Simulation summary

Q: What does PBE0-D3(BJ)//ωB97X-D3(BJ) give for the gas-phase dissociative electron attachment e⁻ + HfCl2(NMe2)2 → HfCl(NMe2)2 + Cl⁻ (remark: not checked against measurements)?
A: The minimum energy thermochemically required for the reaction at 0 K is 1.89 eV.

Q: What does DLPNO-CCSD(T)/CBS//B3LYP-D4 plus ωB97M-V/SMD solvation with no outer waters give for the aqueous equilibrium [TeO(OH)5]⁻ + C2H2O4 ⇌ [TeO(C2O4)(OH)3]⁻ + 2 H2O (ligand, in any protonation state: oxalate) (remark: not checked against measurements, and ωB97M-V/SMD's mean absolute error on binding constants is 8.1 log units)?
A: The decadic logarithm of K$_{eq}$ at 25 °C is 7.0.

Task: estimate the PBEsol result for the bcc W(110) / 4 atomic planes of rock-salt TiN(001) / bcc W(110) junction (listed from the bottom up, matched at 15:12:15 surface cells, strained by up to 2.2%, each crystal's close-packed rows turned from the last one's by 8° then 8°) (remark: the same calculation in r2SCAN missed its lab check; an idealized interface).
Answer: adhesion energy between the TiN and the upper W 2.67 J m-2

Task: estimate the HISS + one-dimensional multiphonon theory with HSE06 coupling result for a titanium interstitial (Ti$_{\mathrm{i}}$) in monoclinic HfO$_2$ (spin magnetic moments of 1 and 0 μB in charge states +3 and +2, respectively) (remark: the spin is unsure; a lower electronic state was found; other routes probably dominate; depends on where the coupling is taken; such values missed their lab check badly, and real capture can be far faster).
Answer: direct non-radiative multiphonon capture cross-section for electrons at 300 K, defect initially in charge state +3 1.8e-19 cm²

Q: What does ωB97X-D3(BJ) give for gaseous BH2(vinyl)⁻ (doublet, anion of: vinylborane)?
A: The q$_{Hirshfeld}$(B) is -0.18 e, the q$_{Hirshfeld}$ of each terminal H on the central B is -0.13 e, the Hirshfeld (stockholder) charge on the ethenyl ligand is -0.54 e, the unpaired spin population on boron from Hirshfeld analysis is 0.43, the Hirshfeld ρ$_s$ per terminal H at the central B is 0.03 and the Hirshfeld spin population on the ethenyl ligand is 0.50.

Q: What does r2SCAN give for S at the bcc Mo Σ11 (332)[1-10] symmetric tilt boundary (solute coverage of one atom per 0.93 nm²) (remark: only its sign was checked against measurements)?
A: The Rice-Wang embrittlement energy per solute atom, signed negative for embrittlers and positive for cohesion enhancers, solute at its lowest-energy site on either fracture surface is -2.25 eV and the change in ideal work of separation per area, solute in its most stable free-surface site on either side is -0.39 J m-2.

Q: What does unimolecular rate theory on ωB97M-V//PBE0-D3(BJ) give for gaseous CH2CHNH2 (10 Pa in N$_2$ diluent (100 Pa)) (remark: this method missed its lab check on main-group rates; faster routes may be missing)?
A: The log k upper limit (base 10, k in s⁻¹) for total one-step unimolecular decomposition at 100 °C is -35.7, the log k upper limit (base 10, k in s⁻¹) for total one-step unimolecular decomposition at 200 °C is -24.7, the log k upper limit (base 10, k in s⁻¹) for total one-step unimolecular decomposition at 300 °C is -17.5 and the log k upper limit (base 10, k in s⁻¹) for total one-step unimolecular decomposition at 400 °C is -12.5.

Q: What does optB88-vdW//rev-vdW-DF2 give for CoCp2 adsorbed on Co/Si-terminated CoSi(100) (remark: the same calculation in rev-vdW-DF2 missed its lab check on binding energies)?
A: The adsorption free energy in the harmonic approximation at 200 °C and 10 Pa is 0.03 eV, the adsorption free energy in the harmonic approximation at 300 °C and 10 Pa is 0.31 eV and the adsorption free energy in the harmonic approximation at 400 °C and 10 Pa is 0.59 eV.

Task: estimate the PBE0-D3(BJ)//ωB97X-D3(BJ) result for the gas-phase dissociative electron attachment e⁻ + (CH2SiCl2)2 → C2H3Cl4Si2⁻ (SMILES Cl[Si]1(Cl)[CH][Si](Cl)(Cl)C1) + H (parent molecule: 1,1,3,3-tetrachloro-1,3-disilacyclobutane) (remark: not checked against measurements).
Answer: minimum energy thermochemically required for the reaction at 0 K 0.94 eV

Task: estimate the HSE06 result for an O vacancy holding two H in amorphous InGaZnO4 of low density (5.24 g/cm³) (mean over sites) (remark: a learned potential made the glass; not checked against measurements).
Answer: vacancy-filling energy per H relative to H$_2$ gas, with charge 0 empty and 0 filled and the Fermi energy at the conduction-band minimum (negative if favorable) 0.06 eV and vacancy-filling energy per H relative to H$_2$ gas, with charge +2 empty and 0 filled and the Fermi energy at the conduction-band minimum (negative if favorable) -0.17 eV

Task: estimate the rev-vdW-DF2 result for the surface reaction CH$_3$CH_ads → CH$_2$CH_ads + H_ads on TiN(100), N/Ti termination (remark: this method missed its lab check).
Answer: intrinsic activation energy of the surface step, from the adsorbed reactant 1.25 eV

Q: What does r2SCAN + harmonic transition-state theory give for a Si dangling bond (backed by three Si) near the interface of Si2N2O on Si(001) (1.0 Å into the Si from interface 2, total charge -1, reaction: Si-H + H in a bond of the channel → bare Si + H2) (remark: one path at one site in one model; the bonds that change differ from those named; only H's modes are counted, with one too many at the saddle; no tunnelling; the same calculation in HSE06 missed its lab check)?
A: The hydrogen/deuterium rate ratio of the forward reaction at 125 °C is 1.2 and the hydrogen/deuterium rate ratio of the forward reaction at 400 °C is 1.1.

Task: estimate the B2GP-PLYP-D3(BJ)//ωB97X-D3(BJ) result for the gas-phase dissociation SnMe3(iPr) → SnMe2(iPr) + CH3 (remark: not checked against measurements).
Answer: ΔE$_{diss}$(0 K) 2.91 eV

Q: What does optB88-vdW//rev-vdW-DF2 give for the splitting of surface-bound TiBr into adsorbed titanium and bromine atoms on Al-terminated Al$_3$Ti(110) (remark: the same calculation in rev-vdW-DF2 missed its lab check; the program warned about an electronic state; the saddle has no imaginary mode on a rigid slab)?
A: The intrinsic activation energy of the surface step, from the adsorbed reactant is 1.22 eV.

Q: What does ωB97M-V//ωB97X-D3(BJ) give for the gas-phase dissociation SiMe3(NHtBu)⁺ → SiMe3 + NHtBu⁺ (rearranged) (remark: not checked against measurements)?
A: The 0 K dissociation energy is 1.51 eV.

Task: estimate the transition-state theory on r2SCAN+rVV10 (no better than guessing on published processes) result for the initial uptake of MoCl5 after the inhibitor aniline (100 Pa; a full layer wherever it stays) on bare (110) face of NiAl vs. amorphous SiO$_2$ with 4.1 OH per nm² (at 10 Pa precursor) (remark: this method missed its lab check on sticking probabilities; first steps on ideal surfaces, not a film's selectivity; one patch of a glass that a learned potential made; the limits are for a further step that takes 1 s or no time; the slab has a lower form; this approach missed its lab check on selectivity).
Answer: lower bound of log10 of the NiAl(110)-to-SiO$_2$ uptake-rate ratio at 250 °C -15.2 and upper bound on log10(r_NiAl(110)/r_SiO$_2$) at 250 °C -13.6